Calculated properties

Calculations on the (100) surface of MgLaSn (space group I4/mmm) (9.1-Å-thick slab) with HISS (remark: doubtful: it includes the strain energy of another functional's geometry) yield a surface energy of 1.13 J/m2.
Calculations on ordered Sn0.25Si0.75 (space group Cm) with HSE yield a theoretical widest gap near the Fermi level of 0.693 eV and a theoretical gap between filled and empty levels of 0.693 eV.
Calculations on the N_C defect in Nb2AuC (space group P63/mmc) (sublattice concentration 1/8) with LDA (remark: doubtful: it includes the strain energy of another functional's geometry) yield a substitution energy of -2.00 eV.
With r²SCAN, we obtain for Ta2Pt (space group I4/mcm) a formation energy of -0.47 eV/atom.
Calculations on NaBa3RuO6 (space group R-3c) with DD-r2SCANH (remark: not the ground state) yield a theoretical widest gap near the Fermi level of 3.179 eV, a theoretical gap between filled and empty levels of 3.179 eV and a largest spin moment on one atom of 1.894 μB.
With GGA-PBEsol, we obtain for GdNiGa (space group P-62m) a theoretical band gap of 0.00 eV.
With r2SCAN+D4, we obtain for Rb2K2OBr2 (space group I4/mmm) a volume of 32.8 Å³/atom.
With GFN1-xTB (tight binding), we obtain for Bi4STe2Se3 (space group Cm) a volume of 26.4 Å³/atom.
With GGA-PBEsol, we obtain for Sc4TiO4Se4 (space group C2/m) a theoretical band gap of 0.00 eV.
Calculations on the (101) surface of IrPtSn4 (space group P4/mmm) (11.1-Å-thick slab) with SCAN+rVV10 (remark: doubtful: it includes the strain energy of another functional's geometry) yield a surface energy of 0.90 J/m2.
Calculations on ThCu2P2 (space group P-3m1) with HSE yield a theoretical smallest direct gap of 1.104 eV.
Calculations on the Bi_S defect (site 1 of 4) in 8H-ZnS (sublattice concentration 1/32) with r²SCAN (remark: doubtful: the moment doesn't fit the electron count, so bands are partly filled on this k-mesh) yield a net spin moment of the cell of 0.778 μB and a largest spin moment on one atom of 0.195 μB.
Calculations on the (11-20) surface of SnGe3S2Se2 (space group R3m) (5.9-Å-thick slab) with GGA-PBEsol yield a surface energy of 0.42 J/m2.
Calculations on the O_i (q = 0) defect in Nb5Ge3 (space group P63/mcm) (32-atom simulation cell) with r²SCAN yield a largest shift of a host atom of 0.077 Å.
With r2SCAN+D3(BJ)-ATM+SOC, we obtain for a sheet of LaHCl2 (space group R3m) (1L) a theoretical band gap of 4.71 eV.
With r²SCAN, we obtain for a sheet of Ag2TeI6 an electron affinity of 4.37 eV.
With SCAN+rVV10, we obtain for the V_In (q = 0) defect (6-fold site) in CaMg6In4 (space group P-6m2) (33-atom simulation cell) a density of states within about 0.4 eV of the Fermi level of 0.356 states/eV per atom.
Calculations on the Mn_Sc defect (4-fold site) in Sc3Al3N2O6 (space group C2/m) (sublattice concentration 1/6) with AM05 yield a net spin moment of the cell of 4 μB and a largest spin moment on one atom of 3.609 μB.
Calculations on the (101) surface of Hf4FePt (space group P4/mcc) (4.2-Å-thick slab) with GGA-PBEsol yield a density of states within about 0.2 eV of the Fermi level of 1.199 states/eV per atom.
Calculations on BaAu3Tl3 (space group Pmmn) with HSE yield a theoretical band gap of 0.00 eV.
With r²SCAN, we obtain for the As_O defect (next to 1 Co) in Sr4TiCoO8 (space group Cmmm) (sublattice concentration 1/16) a substitution energy of 5.14 eV.
Calculations on NaLiRa2Ag2As4 (space group C222) with PET-MAD-S 1.6 (machine-learned potential) yield a transverse speed of sound in a polycrystal of 2.003 km/s and an elastic Debye temperature of 227.3 K.
Calculations on MnRe5Cd2Ge4 (space group Cmmm) with HSE (remark: not the ground state) yield a net magnetic moment of 0.33 μB/atom.
Calculations on Cs3RbCd2Sn2Te8 (space group P222) with PET-MAD-S 1.6+D3(BJ) (machine-learned potential) yield a formation energy of -0.84 eV/atom.
With PET-OMat-S (machine-learned potential), we obtain for the In_Sn defect in Sr4SnO6 (space group R-3c) (sublattice concentration 1/4) a substitution energy of 1.52 eV.
With HSE, we obtain for the (010) surface of Pb2Cd2S3Te (space group Cm) (6.1 Å film) an ionization energy of 5.49 eV.
With GGA-PBEsol, we obtain for Ti4Nb3WCu4 (space group I4mm) a volume of 14.9 Å³/atom.
With HSE, we obtain for the v_Zr (q = 0) defect in Hf3Zr3VBi2 (space group P31m) (27-atom supercell, elemental reference states) (remark: doubtful: it includes the strain energy of another functional's geometry) a formation energy of 2.14 eV.
With GGA-PBEsol, we obtain for the Ag_Mn defect in Mn3Al10 (space group P63/mmc) (sublattice concentration 1/6) a density of states within about 0.4 eV of the Fermi level of 0.484 states/eV per atom, a spin polarisation near the Fermi level of -2.30 %, a net spin moment of the cell of 4.452 μB and a largest spin moment on one atom of 1.068 μB.
With LDA+SOC, we obtain for 1T-VS2 a net magnetic moment of 0.00 μB/atom.
With r²SCAN, we obtain for the (100) surface of BaCaPt (space group P4/nmm) (4.7-Å-thick slab) (remark: doubtful) a density of states within about 0.2 eV of the Fermi level of 0.716 states/eV per atom.
With DD-RSH-CAM, we obtain for Li3ScB2O6 (space group P21/c) a theoretical widest gap near the Fermi level of 9.380 eV and a theoretical gap between filled and empty levels of 9.380 eV.